DFT results

Calculations on LiRhF4 (Cmmm) (+1.2% uniaxial strain along [010]) with HSE06 yield a volume of 11.6 Å³/atom. Calculations on AuPt3 (Pmmm) with PET-MAD-S 1.6 (machine-learned potential) yield a volume of 15.9 Å³/atom.